PBE predicts that the neutral Fe_Bi defect in BiFeO2S in P4mm (simulation box of 30 atoms) has a mean outward shift of the defect site's first shell of neighbours of -0.058 Å and a largest shift of a host atom of 0.152 Å.

PBEsol predicts that ordered ZnSe0.75Te0.25 in P3m1 has a shear modulus (Hill average) of 26.43 GPa, a Young's modulus (Hill average) of 69.15 GPa, an elastic constant C11 of 97.83 GPa and an elastic constant C12 of 45.10 GPa.

r2SCAN+rVV10 gives the neutral Al_Pt defect in IrPtAl2 in P4/mmm (simulation box of 32 atoms) a density of states within about 0.4 eV of the Fermi level of 0.256 states/eV per atom.

HSE06 predicts that a two-dimensional structure of ordered Sb2S0.5SeTe1.5 in Cm (thickness of 3 layers) (remark: doubtful) has an electron affinity of 4.88 eV.

PBE0@PBE gives HfSSe in P3m1 (under +1.5% of biaxial strain in the (0001) plane) a calculated widest gap near the Fermi level of 2.237 eV and a calculated gap between filled and empty levels of 2.237 eV.

When the (110) surface of AlSb (F-43m) is measured, the ionisation energy is 5.22 eV (single crystal, (110) face, 2e+17 carriers per cm³, 300 K, p-type, photoemission threshold). WC predicts that the (110) surface of AlSb in F-43m (19.6 Å film) has an ionization energy of 4.86 eV.

PBE predicts that Ga2Al3As4Sb in R3m (remark: doubtful: the gap is so narrow that the bands may be crossed or inverted) has a calculated band gap of 0.11 eV.

PBE+D3 gives a two-dimensional structure of CuSnO2 in P4mm (thickness of 3 layers) (remark: doubtful) a work function of 5.34 eV.